Computed values

Pa2PI2 (P-3m1) by r2SCAN+rVV10 → perceptual lightness L* 57, colour parameter a* 5, colour coordinate b* -7, CIELAB chroma 9
YNiPt (Imma) by r2SCAN → perceptual lightness L* 83, colour parameter a* -3, colour coordinate b* 5, CIELAB chroma 6
CuZnGaF6 (P-31c) by r2SCAN → perceptual lightness L* 28, colour parameter a* 1, colour coordinate b* 1, CIELAB chroma 2
NiInGa4 (P21/m) by r2SCAN → perceptual lightness L* 88, colour parameter a* 1, colour coordinate b* 2, CIELAB chroma 2
Ca2ZnSi (P21/m) by r2SCAN → perceptual lightness L* 79, colour parameter a* -2, colour coordinate b* 9, CIELAB chroma 9
Ti2Ta3Ru (P63/mmc) by r2SCAN → perceptual lightness L* 79, colour parameter a* 5, colour coordinate b* 3, CIELAB chroma 6
ScRhAl (Imma) by r2SCAN → perceptual lightness L* 76, colour parameter a* 3, colour coordinate b* 2, CIELAB chroma 3
Sr2Cu3ZnGe4 (P-4m2) by r2SCAN → perceptual lightness L* 70, colour parameter a* 10, colour coordinate b* 5, CIELAB chroma 11
Sr3Pd7Si2 (R-3m) by r2SCAN → perceptual lightness L* 79, colour parameter a* 0.00, colour coordinate b* 9, CIELAB chroma 9
ZrRh5In2 (I4/mmm) by r2SCAN → perceptual lightness L* 83, colour parameter a* -1, colour coordinate b* 7, CIELAB chroma 7
ScTiCu4ZnGa (P4/mmm) by r2SCAN → perceptual lightness L* 69, colour parameter a* 4, colour coordinate b* 2, CIELAB chroma 5
NbO2 (C2/m) by r2SCAN → perceptual lightness L* 60, colour parameter a* -9, colour coordinate b* 13, CIELAB chroma 16